Calculated properties

With DFT-r2SCAN, we obtain for the (011) surface of Sr3Ni4Cu2P6 [Immm] (no spin) a surface energy of 0.65 J/m².
Calculations on La6BiS4 [Cmcm, #63] (non-spin-polarized) with r2SCAN+rVV10 yield a density of 6.24 g/cc, a cohesion energy of 5.65 eV per atom and a density of states at the Fermi level of 0.801 per eV per atom.